With HSE06, we obtain for oxygen vacancy in TaN(001)/a-SiO2/TaN(001) stack (+4.0 O/nm²) (2-fold Si-coordinated site in a-SiO2, 3.9 Å from the electrode's outermost plane at interface 1, 8.0×10¹³ cm⁻²) (remark: one site in one model; in the electrode's N vacancy, the O ends in a void beside the site; not checked against measurements) an O scavenging energy, site to electrode interstitial (negative if favorable) of 4.52 eV and a reaction energy for O scavenging from this site by an existing N vacancy in the electrode (negative = exothermic) of 4.19 eV.